DFT results

DFT-r2SCAN gives Y4PdZn3 (space group #123) a colour CIELAB (L*) of 74, a colour CIELAB (a*) of 3, a colour CIELAB (b*) of 4 and a colour CIELAB (C*) of 5.
DFT-r2SCAN predicts that Sc2Zr (space group R32) has a plasma frequency of 2.31 eV, a rms Fermi velocity of 2.06 ×10⁵ m/s, a resistivity times mean free path of 20.9 ×10⁻¹⁶ Ω m², a lowest plasma frequency of 2.17 eV, a highest plasma frequency of 2.58 eV and a resistivity times mean free path along best axis of 18.5 ×10⁻¹⁶ Ω m².
r2SCAN+rVV10 gives Ta4MoOSe9 (space group #160) a states at the Fermi level per eV per atom of its element (Ta 5d) of 1.17, a states at the Fermi level per eV per atom of its element (Mo 4d) of 0.033, a states at the Fermi level per eV per atom of its element (O 2p) of 0.32 and a states at the Fermi level per eV per atom of its element (Se 4p) of 0.12.
DFT-r2SCAN gives Sc3Zr2 (space group C2/c) a resistivity times mean free path along worst axis of 24.1 ×10⁻¹⁶ Ω m².